Simulation summary

compound, symmetry, functional, remark, result
Ba₃SrFe₂Se₉, P3m1, LDA, not the ground state, average DOS within approximately ±0.4 eV of the Fermi level 0.778 states/eV per atom; maximum spin magnetic moment on a single atom 2.901 Bohr magnetons
hafnium diarsenide, Pnma, PBEsol, -, average DOS within approximately ±0.4 eV of the Fermi level 0.154 states/eV per atom